Simulation summary

According to r2SCAN+rVV10, a free-standing (100)-cut slab of CaF₂-type CeO₂ (Fm-3m) containing 6 cation planes (with 3 HF taken up on each face per 29 Å² cell) (remark: not checked against measurements) has a mean Bader charge of the cations in cation layer 1, counted inward from the surface and averaged over the two faces of 2.49 e, a mean Bader charge of the cations in cation layer 2, counted inward from the surface and averaged over the two faces of 2.38 e and a mean Bader charge of the cations in cation layer 3, counted inward from the surface and averaged over the two faces of 2.38 e.

At the r2SCAN+rVV10 level, a free-standing (210) film of 12 cation layers cut from antipolar orthorhombic (Pbca) ZrO2 (indexed on a 10.1 × 5.3 × 5.1 Å cell, bare) (remark: not checked against measurements) shows a mean Bader charge of the cations in cation layer 1, counted inward from the surface and averaged over the two faces of 2.59 e, a mean Bader charge of the cations in cation layer 2, counted inward from the surface and averaged over the two faces of 2.66 e, a mean Bader charge of the cations in cation layer 3, counted inward from the surface and averaged over the two faces of 2.68 e, a mean Bader charge of the cations in cation layer 4, counted inward from the surface and averaged over the two faces of 2.68 e, a mean Bader charge of the cations in cation layer 5, counted inward from the surface and averaged over the two faces of 2.68 e and a mean Bader charge of the cations in cation layer 6, counted inward from the surface and averaged over the two faces of 2.68 e.